Simulation summary

With LC-ωPBE-D3(BJ)/SMD//B3LYP-D4, we obtain for HF-induced scission of the Si–O linkage of SiH3-OH in the aqueous phase (3 extra explicit H2O, [etchant] = 1 M, associative pathway) (remark: this method missed its lab check; in ωB97M-V/SMD it lies below a neighboring minimum, so is no barrier from that side) a Gibbs free energy of the first transition state (Si-F bond formation and 2 H transfers) relative to the separated reactants at 25 °C of 51.0 kJ/mol and a free energy of the second transition state (2 hydrogen transfers) with respect to the isolated reactants at 25 °C of 50.7 kJ/mol.
Calculations on the aqueous cleavage of the Ge-H bond of GeH(SiH3)F-H (a cluster model of SiGe) by water (3 further explicit waters, in pure water, associative path) with ωB97M-V/C-PCM//B3LYP-D4 (remark: this method missed its lab check; no saddle was found, so a constrained structure stands in for it) yield a G(TS1) − G(separated reactants) for Ge–O formation at 25 °C of 27.0 kJ/mol.
With LC-ωPBE-D3(BJ)/SMD//B3LYP-D4, we obtain for the reaction of H3PO4 with Y(OH)2(H2O)–OY(OH)2(H2O) (model compound for Y2O3) that cleaves the Y–O linkage in aqueous solution (pathway with the entering group first bound to the metal, at 1 M etchant with 3 more explicit waters) (remark: this method missed its lab check; no saddle was found, so a constrained structure stands in for it; in ωB97M-V/SMD it lies below a neighboring minimum, so is no barrier from that side; includes the metal's uptake of water; the metal may hold too few waters; forms with a further bridge, which can be much lower, were left out) a G(TS1) − G(separated reactants) for Y–O formation at 25 °C of -120.5 kJ/mol.
With PBE0-D3(BJ)/SMD//B3LYP-D4, we obtain for aqueous Si-Br bond hydrolysis in the halogen-etched Si model cluster Si(SiH3)3-Br (pure water, 3 explicit water molecules added, via the associative pathway) (remark: this method missed its lab check; no saddle was found, so a constrained structure stands in for it) a G(TS1) − G(separated reactants) for Si–O formation at 25 °C of 26.8 kJ/mol.
With r2SCAN-D4/SMD//B3LYP-D4, we obtain for the aqueous cleavage of the Si-N bond of SiH(OH)2-NHSiH3 (a cluster model of silicon nitride) by acid hydrolysis with H3O⁺ (3 further explicit waters, etchant at 1 mol/L, associative path) (remark: this method missed its lab check; the vibrations don't confirm a saddle) a G(TS1) − G(separated reactants) for Si–O formation at 25 °C of 39.4 kJ/mol.
Calculations on the reaction of HF with SiH(GeH3)(SiH3)–GeH3 (model compound for SiGe) that cleaves the Si–Ge linkage in aqueous solution (3 extra explicit H2O, [etchant] = 1 M, associative pathway) with LC-ωPBE-D3(BJ)/SMD//B3LYP-D4 (remark: this method missed its lab check; in ωB97M-V/SMD it lies below a neighboring minimum, so is no barrier from that side) yield a Gibbs free energy of the first transition state (Si-F bond formation and 2 H transfers) relative to the separated reactants at 25 °C of 83.6 kJ/mol and a G(TS3, H transfer) − G(isolated reactants) at 25 °C of 105.3 kJ/mol.
With r2SCAN-D4/SMD//B3LYP-D4, we obtain for Si-H bond cleavage in SiH(GeH3)F-H (SiGe cluster model) by aqueous OH⁻ (3 extra explicit H2O, [etchant] = 1 M, associative pathway) (remark: this method missed its lab check; no saddle was found, so a constrained structure stands in for it; in ωB97M-V/SMD it lies below a neighboring minimum, so is no barrier from that side) a ΔG‡(TS1) vs. separated reactants (Si–O formation + H transfer, 25 °C) of 30.0 kJ/mol.
With ωB97M-V/SMD//B3LYP-D4, we obtain for aqueous Si–Br bond cleavage in SiH3-Br by H2O with the assistance of HF (3 extra explicit H2O, [etchant] = 1 M, associative pathway) (remark: this method missed its lab check; no saddle was found, so a constrained structure stands in for it) a G(TS1) − G(separated reactants) for Si–O formation at 25 °C of 30.0 kJ/mol.
Calculations on the Si–H bond-breaking reaction of the model silicon cluster Si(SiH3)(OH)2-H with water in the aqueous phase (pure water, 3 explicit water molecules added, via the associative pathway) with r2SCAN-D4/SMD//B3LYP-D4 (remark: this method missed its lab check; in ωB97M-V/SMD it lies below a neighboring minimum, so is no barrier from that side) yield a Gibbs free energy of the first transition state (Si-O bond formation and 2 H transfers) relative to the separated reactants at 25 °C of 68.6 kJ/mol.
With ωB97M-V/C-PCM//B3LYP-D4, we obtain for the aqueous cleavage of the Si-Si bond of SiH-Si across the dimer of a nine-atom cage cut from Si(100) and capped with H (a cluster model of silicon) by HF (3 further explicit waters, etchant at 1 mol/L, direct path with no adduct) (remark: this method missed its lab check; no saddle was found, so a constrained structure stands in for it) a Gibbs energy of the first transition state relative to the separated reactants (Si-F forms, Si-Si breaks and 2 H transfers, 25 °C) of 109.8 kJ/mol.
With DLPNO-CCSD(T)/CBS//B3LYP-D4 plus ωB97M-V/SMD solvation, we obtain for HF-mediated hydrolytic cleavage of the Si–Si bond of the silicon model cluster Si(OH)3-SiH3 in water (3 extra explicit H2O, [etchant] = 1 M, associative pathway) (remark: this method missed its lab check; in ωB97M-V/SMD it lies below a neighboring minimum, so is no barrier from that side) a G(TS1) − G(separated reactants) for Si–O formation at 25 °C of 68.2 kJ/mol.
With PBE0-D3(BJ)/SMD//B3LYP-D4, we obtain for the cleavage of the Ge–Sn bond by aqueous OH⁻ in the GeF3-SnH3 cluster model of GeSn (3 extra explicit H2O, [etchant] = 1 M, associative pathway) (remark: this method missed its lab check; no saddle was found, so a constrained structure stands in for it) a ΔG‡(TS1) vs. separated reactants (Ge–O formation + H transfer, 25 °C) of 39.6 kJ/mol.
Calculations on the aqueous oxidation of the Si-Ge bond of Si(OH)3-GeH3 (a cluster model of SiGe) by H2O2 (3 further explicit waters, etchant at 1 mol/L, multistep oxidation) with ωB97M-V/C-PCM//B3LYP-D4 (remark: this method missed its lab check; in ωB97M-V/SMD it lies below a neighboring minimum, so is no barrier from that side) yield a ΔG‡(TS1) vs. separated reactants (Si–O formation + H transfer, 25 °C) of 72.9 kJ/mol.
Calculations on the aqueous cleavage of the B-O bond of [B(OH)F2-OSiH3]⁻ (a cluster model of borosilicate glass) by F⁻ (3 additional explicit water molecules, 1 M etchant, dissociative pathway) with ωB97M-V/SMD//B3LYP-D4 (remark: this method missed its lab check; no saddle was found, so a constrained structure stands in for it; in ωB97M-V/SMD it lies below a neighboring minimum, so is no barrier from that side; continuum solvation is poor at so high a charge) yield a Gibbs energy of the first transition state relative to the separated reactants (B-O breaks, 25 °C) of 124.8 kJ/mol and a G_rel(TS2) at 25 °C (B–F bond making, isolated reactants = 0) of 124.6 kJ/mol.
With ωB97M-V/C-PCM//B3LYP-D4, we obtain for SiGe oxide etching by HF2⁻(aq) (cluster GeF3-OSiH3, Ge-O bond broken) (3 extra explicit H2O, [etchant] = 1 M, associative pathway) (remark: this method missed its lab check; no saddle was found, so a constrained structure stands in for it; in ωB97M-V/SMD it lies below a neighboring minimum, so is no barrier from that side) a G(TS1) − G(separated reactants) for Ge–F formation at 25 °C of 32.3 kJ/mol.
With r2SCAN-D4/SMD//B3LYP-D4, we obtain for the aqueous cleavage of the Si-O bond of Si(CH2Cl)(OH)2-OSiH3 (a cluster model of a low-k film or a silane's monolayer) by acid hydrolysis with H3O⁺ (3 extra explicit H2O, [etchant] = 1 M, associative pathway) (remark: this method missed its lab check; in ωB97M-V/SMD it lies below a neighboring minimum, so is no barrier from that side; probably too high, as the hydronium must stay beside the bond) a ΔG‡(TS1) vs. separated reactants (Si–O formation + H transfer, 25 °C) of 82.7 kJ/mol.
Calculations on the Si(NHSiH3)3-NH2 + H2SO4 reaction in water (Si–N bond breaking, silicon nitride cluster model) (microsolvated by 3 additional H2O, c(preassociated etchant) = 1 mol/L, associative path) with LC-ωPBE-D3(BJ)/SMD//B3LYP-D4 (remark: this method missed its lab check; in ωB97M-V/SMD it lies below a neighboring minimum, so is no barrier from that side) yield a ΔG‡(TS1) vs. separated reactants (Si–O formation + H transfer, 25 °C) of -10.7 kJ/mol.
Calculations on the aqueous cleavage of the Si-O bond of SiF2-O in the ring SiF2O(SiH2O) (a cluster model of strained SiO2) by OH⁻ (3 further explicit waters, etchant at 1 mol/L, associative path) with DLPNO-CCSD(T)/CBS//B3LYP-D4 plus ωB97M-V/SMD solvation (remark: this method missed its lab check; no saddle was found, so a constrained structure stands in for it; in ωB97M-V/SMD it lies below a neighboring minimum, so is no barrier from that side) yield a ΔG‡(TS1) vs. separated reactants (Si–O formation + H transfer, 25 °C) of 37.1 kJ/mol.
With ωB97M-V/SMD//B3LYP-D4, we obtain for the aqueous cleavage of the Si-H bond of SiH2F-H by OH⁻ (3 further explicit waters, etchant at 1 mol/L, associative path) (remark: this method missed its lab check; no saddle was found, so a constrained structure stands in for it; in ωB97M-V/SMD it lies below a neighboring minimum, so is no barrier from that side) a ΔG‡(TS1) vs. separated reactants (Si–O formation + H transfer, 25 °C) of 29.7 kJ/mol.
Calculations on Ge–O bond cleavage in Ge(OH)2F-OSiH3 (a cluster model of SiGe oxide) by HF and H3O⁺ in aqueous solution (microsolvated by 3 additional H2O, c(preassociated etchant) = 1 mol/L, associative path) with r2SCAN-D4/SMD//B3LYP-D4 (remark: this method missed its lab check; in ωB97M-V/SMD it lies below a neighboring minimum, so is no barrier from that side) yield a ΔG‡(TS1) vs. separated reactants (Ge–F formation + H transfer, 25 °C) of 23.7 kJ/mol, a G(TS2) − G(separated reactants) for H transfer at 25 °C of 5.1 kJ/mol and a G(TS5) − G(separated reactants) for H transfer at 25 °C of 5.4 kJ/mol.
Calculations on the cleavage of the Si–O bond by aqueous HF2⁻ in the SiF3-OSiH3 cluster model of SiO2 (3 extra explicit H2O, [etchant] = 1 M, associative pathway) with PBE0-D3(BJ)/SMD//B3LYP-D4 (remark: this method missed its lab check; in ωB97M-V/SMD it lies below a neighboring minimum, so is no barrier from that side) yield a ΔG‡(TS1) vs. separated reactants (Si–F formation + H transfer, 25 °C) of 25.5 kJ/mol and a G(TS3, H transfer) − G(isolated reactants) at 25 °C of -29.2 kJ/mol.
Calculations on Si–O bond cleavage in the silicon oxynitride cluster model Si(OSiH3)2(NH2)-OSiH3 by HF2⁻ in aqueous solution (3 extra explicit H2O, [etchant] = 1 M, associative pathway) with ωB97M-V/SMD//B3LYP-D4 (remark: this method missed its lab check; in ωB97M-V/SMD it lies below a neighboring minimum, so is no barrier from that side) yield a G(TS1) − G(separated reactants) for Si–F formation at 25 °C of 38.0 kJ/mol.
With r2SCAN-D4/SMD//B3LYP-D4, we obtain for the aqueous cleavage of the Si-O bond of SiH-O at a corner of the cage Si4O6, whose other corners bear H (a cluster model of hydrogen silsesquioxane) by water (pure water, 3 explicit water molecules added, via the associative pathway) (remark: this method missed its lab check; no saddle was found, so a constrained structure stands in for it) a G(TS1) − G(separated reactants) for Si–O formation at 25 °C of 30.3 kJ/mol.
Calculations on Si–O bond scission in aqueous Si(OH)2F-OSi(OH)3, a molecular model of SiO2, by H2O with the aid of HF (3 extra explicit H2O, [etchant] = 1 M, associative pathway) with r2SCAN-D4/SMD//B3LYP-D4 (remark: this method missed its lab check; in ωB97M-V/SMD it lies below a neighboring minimum, so is no barrier from that side) yield a G(TS1) − G(separated reactants) for Si–O formation at 25 °C of 36.9 kJ/mol.